orthorhombic Ta$_2$TiMoSi$_4$ in #25, under uniaxial strain of +1% in the [010] direction by PBEsol -> DOS within ~0.2 eV of E$_F$ 0.441 states/eV per atom, strain-induced change in total energy 0.876 meV per atom, tension-positive uniaxial stress 2.087 GPa
orthorhombic Hf$_3$TaSiGe in #40 by vdW-DF3-opt2 -> DOS within ~0.4 eV of E$_F$ 0.423 states/eV per atom
orthorhombic CuAg$_3$V$_4$O$_{12}$ in #71, -1.5% (001) biaxial strain by PBEsol -> longest Cu–neighbour distance in the first coordination sphere 1.975 Å, strain along the (001) plane normal 1.490 %
cubic Fe$_3$As in #221 by RPA@PBEsol (remark: doubtful: it includes the strain energy of another functional's geometry) -> enthalpy of formation -0.08 eV atom⁻¹
rhombohedral Bi$_6$O$_8$S in #148 by WC (remark: doubtful: it includes the strain energy of another functional's geometry) -> enthalpy of formation -1.14 eV atom⁻¹
NbW4 in I4/m by HSE06 -> DOS within ~0.2 eV of E$_F$ 0.310 states/eV per atom, modulus of rigidity (Hill average) 139.3 GPa, E$_{Hill}$ 361.6 GPa, elastic stiffness coefficient c$_{11}$ 491.7 GPa, elastic stiffness coefficient c$_{12}$ 213.1 GPa, elastic stiffness coefficient c$_{13}$ 187.3 GPa
tetragonal Pd$_{12}$Ag$_3$Sn in #123 by TM (remark: doubtful: it includes the strain energy of another functional's geometry) -> enthalpy of formation -0.16 eV atom⁻¹
tetragonal CaGa$_2$S$_4$ in #87 by r2SCAN -> enthalpy of formation -1.25 eV atom⁻¹
tetragonal Zr$_2$MnIr$_2$RhAl$_2$ in #115 by PBEsol -> DOS within ~0.2 eV of E$_F$ 0.312 states/eV per atom
tetragonal ZrAu$_4$ in #87, +2% (001) biaxial strain by HSE06 -> calculated electronic band gap 0.00 eV
B2 CuZr by rev-vdW-DF2 -> DOS within ~0.2 eV of E$_F$ 1.334 states/eV per atom, mean Fermi velocity ⟨v$_F$⟩ 3.154 10⁵ m/s
wurtz-stannite AgCd$_2$GaS$_4$, -1.5% (001) biaxial strain by r2SCAN -> electron band mass 0.17 m_e
Sr2PdH4 in I4/mmm by PBEsol -> mean atomic volume 14.3 Å³/atom
orthorhombic Zr$_2$In in #63 by r2SCAN -> mean atomic volume 22.5 Å³/atom
cubic Rh$_7$Co in #225 by PET-OMat-S (machine-learned potential) (remark: not the ground state; without LO-TO splitting) -> highest Γ-point phonon frequency 246 cm^-1
Au3Ni4In2 in C2/m, +2% biaxial strain in the (001) plane by r2SCAN -> DOS within ~0.2 eV of E$_F$ 0.581 states/eV per atom, strain-induced change in total energy 8.166 meV per atom, ⟨σ$_∥$⟩ (tension positive) 4.181 GPa